Simulation summary

compound	functional	remark	thermochemical onset at 0 K [eV]
the gas-phase dissociative ionization e⁻ + HfPh(OMe)3 → Hf(OMe)3 + Ph⁺ + 2 e⁻	r2SCAN-D4//ωB97X-D3(BJ)	not checked against measurements	11.81